DFT results

(101)-oriented tetragonal AgAlHg$_2$Te$_4$ surface [I$\bar{4}$2m, #121]
functional: r2SCAN+rVV10
remark: perhaps lowered by a distortion
surface energy: 0.33 J/m²

(101)-oriented orthorhombic Gd$_3$O$_7$Ru surface [Cmcm, #63]
functional: r2SCAN+rVV10
surface energy: 1.41 J/m²

(011)-oriented orthorhombic CsLaTe$_3$Zn surface [Cmcm, #63]
functional: r2SCAN
surface energy: 0.29 J/m²

(10$\bar{1}$)-oriented monoclinic B$_2$GaO$_6$Sb surface [C2, #5]
functional: r2SCAN
surface energy: 0.78 J/m²

(130)-oriented orthorhombic BiMg$_2$O$_6$P surface [Cmcm, #63]
functional: r2SCAN+rVV10
surface energy: 1.02 J/m²

(113)-oriented tetragonal Bi$_2$NiPr surface [P4/nmm, #129], NM calculation
functional: r2SCAN
surface energy: 0.74 J/m²

Pd4GaGe3 [Cm], (31-1) surface
functional: r2SCAN
surface energy: 0.93 J/m²

Er2CuAl [Fm-3m], (211) surface
functional: r2SCAN+rVV10
surface energy: 1.56 J/m²

(110)-oriented cubic Be$_{26}$FeSe$_{27}$ surface [F$\bar{4}$3m, #216]
functional: r2SCAN
surface energy: 0.54 J/m²

(21$\bar{3}$0)-oriented hexagonal Co$_3$Ni$_2$Y surface [P6/mmm, #191]
functional: r2SCAN
surface energy: 2.05 J/m²

(113)-oriented orthorhombic C$_2$N$_2$Se surface [Cmce, #64]
functional: r2SCAN+rVV10
remark: perhaps lowered by a distortion
surface energy: 0.16 J/m²

(20$\bar{2}$1)-oriented hexagonal Pt$_5$Y surface [P6/mmm, #191]
functional: r2SCAN
surface energy: 1.65 J/m²

Cd2TeSe [I-42d], (110) surface
functional: r2SCAN+rVV10
surface energy: 0.41 J/m²

(10$\bar{1}$0)-oriented trigonal Cu$_2$GaSc$_3$ surface [P$\bar{3}$m1, #164]
functional: r2SCAN+rVV10
surface energy: 1.73 J/m²

(210)-oriented tetragonal Ta$_5$W$_3$ surface [P4/mmm, #123]
functional: r2SCAN
surface energy: 3.24 J/m²

(100)-oriented monoclinic FH$_3$KO$_4$P surface [P2$_1$/c, #14]
functional: r2SCAN
surface energy: 0.30 J/m²

(20$\bar{2}$3)-oriented hexagonal BBeHf surface [P6$_3$/mmc, #194]
functional: r2SCAN
surface energy: 2.86 J/m²

Nd3NSe3 [Pnma], (001) surface
functional: r2SCAN+D4
surface energy: 0.53 J/m²

(101)-oriented orthorhombic GaLa$_6$Si$_2$ surface [Immm, #71]
functional: r2SCAN+rVV10
surface energy: 1.01 J/m²

(10$\bar{1}$7)-oriented rhombohedral AsSSc$_2$ surface [R$\bar{3}$m, #166]
functional: LDA
surface energy: 1.10 J/m²

(312)-oriented tetragonal KSnTe$_2$ surface [I4/mcm, #140]
functional: r2SCAN
remark: perhaps lowered by a distortion
surface energy: 0.16 J/m²

NaSrFeF6 [P212121], (112) surface
functional: PBEsol
surface energy: 0.44 J/m²

Bi4O3(BO3)2 [P21/c], (101) surface
functional: r2SCAN
surface energy: 0.45 J/m²

(10$\bar{1}$2)-oriented trigonal Hf$_5$K$_4$O$_{12}$ surface [P$\bar{3}$m1, #164]
functional: r2SCAN+rVV10
surface energy: 1.25 J/m²